Calculations on tetragonal Ca3AsClBr2 (P4/mmm, #123) with r2SCAN+rVV10 yield a calculated VBM–CBM gap of 2.02 eV. Calculations on tetragonal VKCsF2Br4 (I-4m2, #119) (on the lattice of CsRbVF2Br4) with HSE06 (remark: doubtful) yield a harmonic average of the effective mass of holes over crystal directions of 1.391 m_0. Calculations on Co3Zn2Sn (P-3m1) with PET-OMat-S (machine-learned potential) yield a ΔHf of -0.02 eV atom⁻¹. With r2SCAN, we obtain for orthorhombic Pb3FeMn2 (Cmmm, #65) a calculated VBM–CBM gap of 0.00 eV. With r2SCAN, we obtain for Ta5Pd (P4/mmm) a density of states within about 0.2 eV of the Fermi energy of 0.924 states/eV per atom. With PET-OMat-S (machine-learned potential), we obtain for rhombohedral Si3Ge6C (R3m, #160) (+1% uniaxial strain along [0001]) a cell volume per atom of 20.5 Å^3/atom. Calculations on tetragonal YSbS (P4/nmm, #129) with r2SCAN yield a cell volume per atom of 23.9 Å^3/atom. With SevenNet-l3i5 (machine-learned potential), we obtain for tetragonal Pt7Cr (I4/mmm, #139) (+1.5% uniaxial strain along [001]) a cell volume per atom of 15.5 Å^3/atom. With PBEsol, we obtain for tetragonal Ni2Ir3 (I4/mmm, #139) a cell volume per atom of 12.7 Å^3/atom. Calculations on C10H18Br2N4S2Sn (P-1) (+2.4% uniaxial strain along [010], other dimensions held) with r2SCAN+D3(BJ) (remark: doubtful: the cells may differ in a second way, such as a distortion that only some of them made, so their differences needn't come from the stated change) yield a minimum first-shell distance around Br of 2.334 Å and a distance from Br to its farthest first-shell neighbor of 2.334 Å. With r2SCAN, we obtain for Ba6MgPbO2 (Fm-3m) (+2% biaxial strain in the (001) plane, other dimensions held) a density of states within about 0.2 eV of the Fermi energy of 0.888 states/eV per atom, an energy relative to the unstrained structure of 5.972 meV/atom and an average in-plane stress (σxx + σyy)/2 (tensile > 0) of 1.313 GPa. Calculations on orthorhombic barium gallate (Pnma, #62) with r2SCAN yield a density of 6.453 g/cm3, an avg. NN distance rNN of 2.063 Å, a unit cell dimension a of 9.475 Å, a b-axis lattice constant of 3.035 Å, a c of 12.20 Å and a ⟨dNN⟩ (Ba site, 8-fold coordination) of 2.726 Å.